mTASK gives the neutral P vacancy in BaThP$_{2}$O$_{8}$ (space group C2/c, no. 15) (48 atoms/cell) a net spin moment of the cell of 0.999 μB and a largest spin moment on one atom of 0.408 μB.

mTASK predicts that the neutral As vacancy (site 3 of 4) in Al$_{3}$As$_{2}$Sb (space group Pm, no. 6) (48 atoms/cell) has a net spin moment of the cell of 0.992 μB and a largest spin moment on one atom of 0.156 μB.